## a Ga vacancy with added 3 H near the interface of Al2O3 on GaN(0001), 0.8 Å into the GaN from interface 1, the Ga face, (0001), of GaN against Al2O3
HSE06 results
remark: one site in one model; includes a wider rearrangement of the stack; not checked against measurements
binding energy relative to 3 free H atoms (positive if bound), Fermi level at the CBM of GaN: 9.58 eV

## Co adatom on pseudomorphic 2 ML Pd/Mo(110)
r2SCAN+rVV10 results
remark: probably depends on the cell's size; the added element's arrangement is assumed
d(ad–Pd), shortest, most stable site: 2.40 angstrom
adatom height at the lowest-energy site, relative to the outermost atom of the clean surface: 1.46 angstrom
Bader charge at the most stable site: 0.53 e
magnitude of the Hirshfeld atomic spin population N↑ − N↓ of the adatom at the minimum-energy site: 2.46 μ_B

## SiO2 (amorphous, F coverage 4.1 nm⁻²), etch step (*O)3SiF + CH3F(g) → (*O)2SiF2 + *OCH3 (CH3F breaking the Si-O back bond), cleavage of the 1.61 Å bond of the Si initially coordinated by F at 1.56 Å and O at 1.61, 1.62 and 1.64 Å, cell area 1.45 nm²
HSE06-D3(BJ)//r2SCAN+rVV10 results
remark: one edge is a state of the slab's back; one patch of a glass that a learned potential made; one site of one small amorphous model; other bonds change too; the surface is metastable, as it has a lower form
calculated post-reaction thin-slab bandgap (products adsorbed, surface states included): 7.12 eV

## 2H-aluminum nitride, Mg–Hf defect pair (Mg(Al)–Hf(Al)), charge -1, spin 1/2, about Cs symmetry, nucleus: Al with 4 N at 1.89 to 1.93 Å, 2.98 Å from the atom with the most spin, mean of 2 alike
PBEsol on HSE06 geometries results
quadrupole coupling constant CQ(²⁷Al): -1.48 MHz
net spin within the atom's Voronoi cell: 0.104 electrons